First-principles data

[r2SCAN] amorphous In-Ga mixed oxide with a molar In-to-Ga ratio of 1:5, O atom (bonded to 3 Ga; 2.91 Å from the defect) at an O vacancy (charge +2; the missing O was bonded to 1 In and 2 Ga; nearest metals Ga at 2.4 Å, Ga at 2.6 Å, In at 2.6 Å, In at 3.0 Å and Ga at 3.1 Å) (remark: not checked against measurements; a learned potential made the glass; includes a lasting rearrangement of the glass; without the cell's charged background, about 0.2 eV higher per unit of positive charge; with the core hole its sign may differ): initial-state O 1s binding-energy shift (relative to its element's mean in the defect-free film) = 0.21 eV, initial-state O 1s binding-energy shift (relative to the same atom without the defect) = -0.05 eV
[LAK on r2SCAN geometries] amorphous In-Ga-Zn-O (In:Ga:Zn = 4:1:1), O atom (bonded to 3 In; to 3 In and 1 Ga without the defect; 2.73 Å from the defect) at an O vacancy holding one H (charge -1; as H on metal; the missing O was bonded to 1 In and 2 Ga; nearest metals Ga at 1.6 Å, In at 1.7 Å, Ga at 2.1 Å, In at 3.5 Å and In at 3.6 Å) (remark: such values missed their lab check; a learned potential made the glass; it may ionize in a larger cell; metals trap two of the electrons, and in HSE06 such forms are almost never as stable as charge +1): quadrupole coupling C_Q of ¹⁷O = 2.54 MHz
[PBE0-D3(BJ)/SMD//B3LYP-D4 with no outer waters] the aqueous conversion of [Fe(C4H5O6)(H2O)4]⁺ (octahedral, quintet, ligand bound by 1 alcohol OH and 1 carboxyl O, protonated at alcohol O, carboxyl O and coordinated alcohol O) to [Fe(C4H5O6)(H2O)3]⁺ (octahedral, quintet, ligand bound by 1 alcohol OH and 2 carboxyl O, protonated at alcohol O, carboxyl O and coordinated alcohol O), balanced by liquid water; ligand, in any protonation state: L-tartrate (remark: not checked against measurements): standard Gibbs energy change at 25 °C = 7.7 kJ/mol
[HSE06//r2SCAN+rVV10] initially bare Si(111)-(2×2) adatom–rest-atom surface after adsorption of 3.9 HCl per nm², removal of one surface atom as SiCl2(g), surface unit cell of 1.53 nm² (remark: not checked against measurements; a rebuilt layer, which a real surface needn't reach; an upper bound): removal energy (at the easiest site found, with any ligands taken from the surface) = 4.49 eV
[r2SCAN+rVV10 on rev-vdW-DF2 geometries] pristine Ta(110), ordered monolayer of the carboxylic acid C3H6O2 (R-COOH → RCOO* + ½ H2, R = ethyl), coverage 5.21 molecules nm⁻², 2 per surface cell (remark: not checked against measurements): work function of the uncoated surface = 5.00 eV
[HSE06] substitutional Mg at the Ga dangling-bond site (three N neighbours) near the interface between Si3N4 and the polar faces of GaN, interface 1 (Si3N4 on Ga-polar GaN(0001)), 0.6 Å into the GaN (remark: one site in one model; a hybrid's energy for a metal is a doubtful reference; not checked against measurements): passivation reaction energy (negative if exothermic) exchanging atoms with hcp Mg and α-Ga (Fermi level at mid-gap of GaN) = -0.65 eV
[r2SCAN] 4H-SiC, Si-site vanadium next to a C vacancy, on the hexagonal C and hexagonal Si sites, magnetic moment 1 μB in the +2 charge state and 2 μB in the +1 state, metastable configuration at charge +2 (remark: one charge would lose its carrier to a band; this method missed its lab check): transition level above valence band (+2/+1) = -0.16 eV, transition level below conduction band (+2/+1) = 2.77 eV
[optB88-vdW//rev-vdW-DF2] the reaction Al(CH3)2* + RuCl2(CO)3* → Al(CH3)2Cl* + RuCl(CO)3* on Al/Ru-terminated RuAl(110) (remark: this method puts whole depositions too far uphill): reaction energy (each species adsorbed separately) = -0.67 eV
[r2SCAN] wurtzite GaN, interstitial Li (Li_i), charge +1, C3v symmetry, local vibrational mode: the highest of 2, 2-fold degenerate, in a phonon gap (remark: its lab check passed, but had no case like this): harmonic wavenumber = 519 cm-1
[HSE06 on r2SCAN geometries] amorphous Ga-Zn oxide (Ga:Zn = 5:1), Ga atom (bonded to 4 O; 3.96 Å from the defect) at an O vacancy with one H 2.2 Å away (charge -1; as H on metal; the missing O was bonded to 2 Ga and 1 Zn; the metals nearest to the vacant site are Ga at 1.4 Å, Ga at 1.6 Å, Zn at 2.4 Å, Ga at 2.7 Å and Zn at 3.1 Å) (remark: such values missed their lab check; a learned potential made the glass; metals trap two of the electrons): quadrupole coupling C_Q of ⁷¹Ga = -25.5 MHz
[rev-vdW-DF2] bare Mo(110), ordered monolayer of the thiol C7H8S (R-SH → RS* + ½ H2, R = benzyl), 4.77 molecules per nm², 2 per cell (remark: not checked against measurements): reaction energy per molecule (from the uncoated surface and the gas, negative if favourable) = -2.77 eV, reaction energy per area (from the uncoated surface and the gas, negative if favourable) = -13.2 eV/nm², work function of the uncoated surface = 4.85 eV
[r2SCAN] Al3Sc in Pm-3m, AuCu₃-type structure, shear strain on (111) in [-1-12], with all other stresses allowed to relax: shear modulus (at small strain) = 85 GPa
[rev-vdW-DF2] splitting of chemisorbed Al(CH2CHCH2)I into adsorbed Al(CH2CHCH2) and an iodine adatom on Al-terminated Ni2Al3(10-11): Al-I distance in the transition state (breaking bond) = 4.00 Å, magnitude of the transition state's imaginary frequency (rigid slab) = 12 cm-1, net Bader charge on the adsorbate in the transition state = -1.80 e, zero-point correction to the forward barrier = -0.01 eV
[RPBE-D3//r2SCAN+rVV10] H2O2 on the (111) face of fluorinated bixbyite In2O3 with 3.4 bridging F/nm², molecularly adsorbed at 0.56 per nm² (remark: not checked against measurements): adsorption energy (negative if bound) = -0.97 eV
[r2SCAN+rVV10] freestanding Hf0.5Zr0.5O2 membrane with (001) faces and 6 cation layers, derived from the antipolar orthorhombic Pbca polymorph, Miller indices referred to a 10.0 × 5.2 × 5.1 Å cell, alternating Hf and Zr planes, 2 O replaced by NH per 53 Å² cell on each surface (remark: not checked against measurements): effective coordination number in cation layer 1 (counted from the surface, mean of both faces) = 5.1, effective coordination number in cation layer 2 (counted from the surface, mean of both faces) = 6.7, effective coordination number in cation layer 3 (counted from the surface, mean of both faces) = 6.8
[LAK on r2SCAN geometries] Hg-substituted GaAs (F-43m, Ga-site dopant fraction 6.25%, dopant concentration 1.4×10²¹ cm⁻³), periodic dopants in the neutral charge state, lattice vectors of the r2SCAN-relaxed undoped host, spin-orbit effects omitted (remark: not checked against measurements): dopant scattering potential for holes (rms matrix element times cell volume, between states 0.78 Å⁻¹ apart and 0.29 eV from the band edge) = 130 eV Å³
[RPBE on r2SCAN+rVV10 geometries] one In atom adsorbed on a freestanding 1H-MoS2 monolayer bearing one upper-surface V_S, at 4% biaxial tension (remark: the same calculation in r2SCAN+rVV10 missed its lab check): energy relative to an adatom on the pristine sheet (at its deepest site) = -0.51 eV, energy relative to an adatom on the pristine sheet (at the transition state for passing through) = 4.04 eV
[HSE06] hexagonal La2O3 in P-3m1, Ge on La's site next to N on O's site, charge +3, spin 1/2, on the O site with 4 La at a mean 2.39 Å, about C1 symmetry, nucleus: Ge with 3 O at 1.75 to 1.77 Å and 1 N at 1.91 Å, part of the defect, 1.91 Å from the atom with the most spin (remark: the isotropic part lacks core polarization): principal ⁷³Ge hyperfine value (smallest in size) = 16.1 MHz, principal ⁷³Ge hyperfine value (middle in size) = 17.2 MHz, principal ⁷³Ge hyperfine value (largest in size) = 18.5 MHz
[r2SCAN on r2SCAN+rVV10 geometries] vitreous Si4O5N2, reaction Si-O + HBr → Si-Br + H-O of one molecule with one Si-O bond, for one representative 1.61 Å Si–O bond, attacked Si coordinated by 3 O and 1 N, leaving O by 2 Si, Si–O–Si angle 149° (remark: the same calculation in r2SCAN+rVV10 missed its lab check on reaction energies; a learned potential made the glass; the attacked bond doesn't fully break): reaction energy (from the free gas and the empty glass, negative if favourable) = 2.31 eV
[r2SCAN] NiSi2 in Fm-3m, H migration by the interstitial mechanism, at the highest saddle for diffusion in three dimensions, H next to 2 Si and 2 Ni: Bader charge of H = -0.63 e, Bader volume of H = 4.8 Å³
[BEEF-vdW on rev-vdW-DF2 geometries] unpassivated tetragonal W2N(001) slab with the β-Mo2N structure, ordered monolayer of the amine C4H11N (R-NH2 → RNH2*, R = butyl) (remark: not checked against measurements; the uncoated surface has a lower, rebuilt form; a small difference, which magnifies errors): reaction energy per added molecule (on going from 3.64 to 5.46 per nm², negative if favourable) = -0.9 eV
[harmonic transition-state theory on RPBE//rev-vdW-DF2] O–P bond cleavage in adsorbed PO on Rh(100), leaving O* and P*: log10 of the forward rate constant in s⁻¹ (200 °C) = -6.0, log10 of the forward rate constant in s⁻¹ (300 °C) = -2.8, log10 of the forward rate constant in s⁻¹ (400 °C) = -0.5, log10 of the backward rate constant in s⁻¹ (300 °C, per site at unit coverages) = 0.2
[rev-vdW-DF2//r2SCAN+rVV10] clean GaAs(110) surface after uptake of 17.7 O atoms/nm², removal of one surface atom as GaO(g), surface unit cell of 1.35 nm² (remark: not checked against measurements; a rebuilt layer, which a real surface needn't reach; an upper bound): removal energy (at the easiest site found, with any ligands taken from the surface) = 5.63 eV
[ωB97M-V/SMD//B3LYP-D4] reaction H2O2 + Ga(NH2)2(NH3)(NHGa(NH2)2(NH3)) → Ga(NH2)2(NH3)(OOH) + Ga(NH2)3(NH3) in aqueous solution, solutes in molecular (undissociated) form, 1 M in pure water, implicit solvation only (remark: checked against only a few measurements): Gibbs energy of reaction at 25 °C = -18.2 kJ/mol, electronic energy of reaction = -10.2 kJ/mol
[RPBE at r2SCAN's lattice] CuAu-I ordered In0.5Ga0.5As in P-4m2, Si–Zn defect pair (Si_Ga–Zn_Ga), ordered model with (001) planes alternately In and Ga (mostly random in practice), defect charge 0, symmetry Cs: mean distance from Si to 4 As neighbours (for the defect's Si, 64-site cell, one k-point) = 2.403 Å
[r2SCAN] amorphous In-Ga mixed oxide with a molar In-to-Ga ratio of 1:2, O atom (bonded to 3 Ga at 1.82 to 2.01 Å), pristine structure from quench run 5 (remark: such values missed their lab check; a learned potential made the glass): quadrupole coupling C_Q of ¹⁷O = 4.49 MHz, field-gradient asymmetry η = 0.52
[LAK on r2SCAN geometries] amorphous Ga-Zn mixed oxide with a molar Ga-to-Zn ratio of 1:5, Ga atom (neighbours O at 1.83, 1.83, 1.89 and 1.90 Å; nearest metal Ga at 3.15 Å; 4.43 Å from the defect) at an O vacancy holding one H (charge 0; as H on metal; the missing O was bonded to 2 Ga and 1 Zn; nearest metals Ga at 1.8 Å, Ga at 1.8 Å, Zn at 1.9 Å, Zn at 3.3 Å and Zn at 3.4 Å) (remark: a learned potential made the glass; it may ionize in a larger cell; this form is never the stable one in HSE06): net s spin on the atom (in its PAW sphere) = 0.002 electrons, net p spin on the atom (in its PAW sphere) = 0.001 electrons, net d spin on the atom (in its PAW sphere) = 0.000 electrons
[RPBE] diffusion of the pair of substitutional C and a vacancy on N sites along the (11-21) twin boundary in WC-type TaN (remark: not checked against measurements): segregation energy from the same defect in bulk TaN (negative if bound) = -1.31 eV
[r2SCAN] InSb (F-43m) with Bi on 1.56% of the Sb sites (2.3×10²⁰ cm⁻³), periodic array of neutral dopants, at the undoped r2SCAN+rVV10 lattice, no spin-orbit coupling (remark: not checked against measurements): shift of the valence band edge on doping (aligned at the host's cores) = 0.008 eV, spectral weight kept by the valence band edge = 100 %, share of the valence band edge on Bi = 1.4 %, shift of the conduction band edge on doping (aligned at the host's cores) = -0.012 eV, spectral weight kept by the conduction band edge = 100 %, share of the conduction band edge on Bi = 0.7 %
[PBEsol] antipolar Pbca phase of Hf0.5Zr0.5O2 with Y and Ta substituted on 6.25% and 6.25% of the cation sites, respectively, in-plane lattice fixed to the polar phase's (001) plane at 0% biaxial strain, most stable orientation of this phase, one Hf14Zr14Y2Ta2O64 special quasirandom structure (remark: not checked against measurements): shortest edge of the pseudocubic cell = 5.020 Å, middle edge of the pseudocubic cell = 5.044 Å, longest edge of the pseudocubic cell = 5.247 Å
[r2SCAN on HSE06 geometries] rutile SnO2 in P42/mnm, Sn-site Co (Co_Sn), charge -1, spin 2, about D2h symmetry, nucleus: Co with 6 O at 2.01 to 2.04 Å, part of the defect and with the most spin (remark: transition-metal guests' couplings missed their lab check; the orbital term is left out, and may be large; in a test radical the isotropic part was over 25% off the all-electron value): isotropic ⁵⁹Co hyperfine coupling a = -145 MHz, axial ⁵⁹Co hyperfine coupling b (A∥ = a + 2b) = 41.5 MHz
[PW6B95-D3(BJ)//ωB97X-D3(BJ)] the reactant complex of the gas-phase ligand exchange Cu(acac)2 + SiH(CH3)3 → CuH(acac) + Si(CH3)3(OC(CH3)(CHC(CH3)(O))), doublet; acac: acetylacetonate (remark: not checked against measurements): enthalpy at 298 K relative to the separated reactants = -24.2 kJ/mol